DFT results

[HSE] scandium(III) selenide (space group Fddd, #70): calculated smallest direct gap = 1.480 eV [experiment: band gap = 2.13 eV]
[HSE] Np2SO (space group P4/mmm) (remark: doubtful: it includes the strain energy of another functional's geometry): energy of mixing from NpS and NpO in the Fm-3m structure = 137.3 meV/atom
[LDA] C₃NbSi₂ (space group Cm, #8), nitrogen dopant on a carbon site (NC) (next to 2 Nb and 2 Si), on 1 of 15 sublattice sites (remark: doubtful: it includes the strain energy of another functional's geometry): substitution energy = -2.56 eV
[HISS] MgS₂TeZn₂ (space group Imm2, #44), (100) slab, 4.0 Å thin film: ionization potential = 6.15 eV
[LDA] AlC₂Ta₂Zr₃ (space group P3m1, #156), (112̄0) slab, 6.3 Å thin film: work function = 3.05 eV
[rMS-RPBEl] LiNbO3-type MgTiO3 (space group R3c), As substituting for Ti, 1 in 8 (remark: doubtful: it includes the strain energy of another functional's geometry): substitution energy = 6.66 eV
[PBEsol+DMFT] VFeCo4B8 (space group C2/m): largest lasting moment of a d shell in the paramagnet = 1.052 μB, largest instantaneous moment of a d shell = 1.973 μB
[rev-vdW-DF2] La2NiS (space group Cmcm), neutral La vacancy (7-fold site), 32-atom cell: density of states within about 0.4 eV of the Fermi level = 0.683 states/eV per atom